Crystal; Symmetry; Case; Functional; Average lattice thermal conductivity at 300 K from the Boltzmann transport equation with r2SCAN [W/(m·K)]; r2SCAN BTE phonon thermal conductivity κph in the direction of poorest heat conduction at 300 K [W/(m·K)]; Ratio of κL in the most conductive direction to that in the least conductive at 300 K (Boltzmann transport, r²SCAN); Mean phonon Γ/ω at 300 K (r2SCAN BTE) [%]; Wave-like tunneling fraction of the lattice thermal conductivity at 300 K from the Boltzmann transport equation with r2SCAN [%]
orthorhombic Mg4 Se1 Te3; Pmm2, orthorhombic; temperature: 300; Boltzmann equation in r²SCAN+rVV10; 9.96; 9.38; 1.17; 0.80; 1.00